Computed values

With r2SCAN+rVV10, we obtain for C₁₄H₁₆O₄Se (space group C2/c, #15) a hole mass (along c) of 5.2 m_e and a hole mass (along b) of 14 m_e.
Calculations on C13H18N4O2S (space group P-1) with r2SCAN+rVV10 yield a hole mass (at 11° from a) of 14 m_e and a hole mass (at 22° from the normal to the ac plane) of 24 m_e.
With r2SCAN+U, we obtain for Nd₂NiO₄ (space group I4/mmm, #139) a hole mass (in the ab plane) of 0.65 m_e.
With r2SCAN+rVV10, we obtain for C₁₆H₁₈O₃ (space group P2₁, #4) a hole mass (at 7° from c) of 3.3 m_e, a hole mass (along b) of 7.7 m_e and a hole mass (at 7° from the normal to the bc plane) of 28 m_e.
Calculations on gallium(III) selenate (Ga₂(SeO₄)₃) (space group R3̄, #148) with DFT (r2SCAN) yield a hole mass (in the ab plane) of 13 m_e and a hole mass (along c) of 7.9 m_e.
With DFT (r2SCAN), we obtain for Lu₄Hf₃O₁₂ (space group P1̄, #2) a hole mass (at 23° from [11−1]) of 9.1 m_e, a hole mass (at 17° from [101]) of 14 m_e and a hole mass (at 20° from b) of 16 m_e.
With r2SCAN+rVV10, we obtain for NaCa₂PbCl₈ (space group P2/m, #10) a hole mass (along [10−1]) of 3.8 m_e, a hole mass (along b) of 6.5 m_e and a hole mass (at 2° from [101]) of 11 m_e.
Calculations on KMg₄Sb₃ (space group P4/mmm, #123) with r2SCAN+rVV10 yield a hole mass (in the ab plane) of 0.92 m_e and a hole mass (along c) of 0.30 m_e.
With DFT (r2SCAN), we obtain for LaPuCd₂Sb₂O₂ (space group P4mm, #99) a hole mass (in the ab plane) of 0.33 m_e and a hole mass (along c) of 2.2 m_e.
Calculations on RbK₂SbCl₆ (space group R3, #146) with r2SCAN+rVV10 yield a hole mass (in the ab plane) of 13 m_e and a hole mass (along c) of 11 m_e.
With DFT (r2SCAN), we obtain for disodium trithiocarbonate (Na₂CS₃) (space group C2/c, #15) a hole mass (along b) of 0.90 m_e and a hole mass (along [101]) of 1.3 m_e.
With DFT (r2SCAN), we obtain for Li2Ge4O9 (space group Pca21) a hole mass (along b) of 1.8 m_e, a hole mass (along c) of 4.2 m_e and a hole mass (along a) of 9.1 m_e.